crystal, system, functional, remark, (0/-1) thermodynamic transition level below the conduction band edge [eV], (-1/-2) thermodynamic transition level below the conduction band edge [eV], (0/-1) thermodynamic transition level above the valence band edge [eV], (-1/-2) thermodynamic transition level above the valence band edge [eV]
interstitial O in a-InGaZnO4 cooled at a rate of 270 K ps⁻¹, "at a site where it rests at charge 0 as a peroxide ion, with O bonded to Ga at 1.98 Å, Ga at 2.12 Å, and O bonded to In at 2.09 Å, In at 2.22 Å", HSE06 hybrid DFT, "a learned potential made the glass; not checked against measurements, and a related check on crystals missed; a single hole may be bound too weakly; one site in one model; a lower form of another sort isn't counted", 0.71, 1.79, 1.61, 0.53